First-principles data

Q: What does r²SCAN+rVV10 give for hydroxylated rutile SnO2(110), with 4.7 terminal OH and 4.7 bridging OH per nm², after replacing 2.3 OH per nm² by F (periodic surface cell, 1.29 nm² in area) (remark: from a provisional projection; sensitive to the slab's thickness)?
A: The mean ICOHP of the intact back bonds to O before the modification (surface Sn bonded to 1 F of the added atoms) is -4.54 eV and the mean ICOHP of the intact back bonds to O after the modification (surface Sn bonded to 1 F of the added atoms) is -4.58 eV.

Task: estimate the HSE06 (partly with r²SCAN force constants) + T-matrix and Boltzmann transport result for a Cu_C center in cubic diamond (carbon) (neutral charge state, spin moment 3 μ_B, defect density 1×10²⁰ cm⁻³) (remark: the same calculation in r2SCAN missed its lab check; leaves out scattering by the defect's spin or reorientation; from a small supercell, whose images affect the defect strongly).
Answer: reduction of the lattice thermal conductivity at 300 K 75 % and added thermal resistivity at 300 K 1.2 m K/kW

Task: estimate the PBEsol result for wurtzite GaN co-doped with Be on 4.17% of cation sites and O on 4.17% of anion sites (no applied stress, one SQS realization with cell contents Ga₄₆Be₂N₄₆O₂) (remark: the same calculation in r2SCAN+rVV10 missed its lab check).
Answer: optical permittivity perpendicular to c 5.73 and optical permittivity along c 5.91

Task: estimate the HSE06 on r²SCAN geometries result for an In atom (bonded to 4 O; to 5 O without the defect; 3.64 Å from the defect) at interstitial H (charge -1; as H on metal; nearest metals In at 1.8 Å, Zn at 1.8 Å, In at 3.0 Å, Zn at 3.1 Å and Zn at 3.2 Å) in amorphous In-Ga-Zn oxide (In:Ga:Zn = 2:1:2) (remark: such values missed their lab check, which had only other elements; a learned potential made the glass; usually not the lowest form at this charge).
Answer: quadrupole coupling C_Q of ¹¹⁵In 207 MHz

Q: What does HSE06 ΔSCF give for an O atom (bonded to 1 Si at 1.57 Å and 1 Hf at 1.95 Å with an angle of 165°; 2.6 Å from the defect's centre; 0.7 Å into the amorphous SiO2 from the interface) at an O vacancy (charge -2; 1.8 Å into the monoclinic HfO2 from the interface) in a stack of monoclinic HfO2(001) on amorphous SiO2 (remark: atoms' shifts narrowly missed their lab check; one small model of the interface; includes this model's interface dipole)?
A: The core-level O 1s binding-energy shift (relative to the mean line inside the monoclinic HfO2 without the defect) is -0.73 eV.

Q: What does DD-RSH-CAM give for Ti on C's site in 4H-SiC (P63mc) (on the 2b site with 4 Si neighbours at a mean 1.88 Å) (remark: less sure for a partly filled d or f shell; this method missed its lab check)?
A: The transition level above valence band (+3/+2) is 0.33 eV, the transition level below conduction band (+3/+2) is 3.01 eV, the transition level above valence band (+2/+1) is 1.67 eV, the transition level below conduction band (+2/+1) is 1.67 eV, the transition level above valence band (+1/0) is 2.70 eV and the transition level below conduction band (+1/0) is 0.64 eV.
Measurements on SiC (4H, P63mc) find a defect level below the conduction band of 0.12 eV (for Ti, donor) and a defect level below the conduction band of 0.16 eV (for Ti, donor).

Task: estimate the r²SCAN+rVV10 on rev-vdW-DF2 geometries result for an ordered monolayer of the phosphonic acid C12H11O3P (R-PO(OH)2 → RPO3H* + ½ H2, R = biphenyl-4-yl) on bare Cu(100) (remark: this kind of calculation missed its lab check; at one density or more, a proton has passed between the heads, so the equation gives their average form).
Answer: packing density with the lowest energy per molecule (out of 3.94, 4.51 and 5.26) 3.94 molecules/nm²

Task: estimate the r2SCAN result for an In atom (neighbours O at 2.11, 2.12, 2.14, 2.17 and 2.18 Å; nearest metal Zn at 3.13 Å; 3.02 Å from the defect) at interstitial H (charge +1; as a hydroxyl; nearest metals In at 2.5 Å, In at 2.7 Å, In at 2.7 Å, In at 2.7 Å and Zn at 2.7 Å) in amorphous mixed oxide of indium, gallium and zinc in the atomic proportions 2:2:1 (remark: such values missed their lab check, which had only other elements; a learned potential made the glass; includes a lasting rearrangement of the glass).
Answer: quadrupole coupling C_Q of ¹¹⁵In 257 MHz and field-gradient asymmetry η 0.57